Calculated properties

Within r2SCAN, ScNiGe2 [Immm, orthorhombic] is found to have a mass density of 6.42 g/cm³, a formation energy ΔEcp relative to the most competing phases of 17 meV per atom, an E_coh per atom of 4.73 eV per atom and a N(EF) of 0.39 per eV per atom.